| crystal | case | functional | remark | effective correlation energy U for defect charge q = +1 [eV] | effective correlation energy U for defect charge q = 0 [eV] | effective correlation energy U for defect charge q = -1 [eV] |
|---|---|---|---|---|---|---|
| near-interface V_C at SiO₂/4H-SiC(1-100) | in 4H-SiC at 0.2 Å from interface 2, a (1O, 3Si)-coordinated site | DFT-HSE06 | one site in one model; the defect moves or rebonds away from this site; includes a wider rearrangement of the stack; this method missed its lab check | -0.45 | 3.97 | -0.43 |